DFT results

r2SCAN predicts that Si at a Σ = 5 (001) twist boundary in bcc Mo (solute swapped for a Mo atom 0.4 Å from the plane of the boundary, one per 0.99 nm² of boundary area) (remark: this method missed its lab check) has an energy of the segregated solute minus that of the solute on a substitutional site in bulk Mo of -0.97 eV.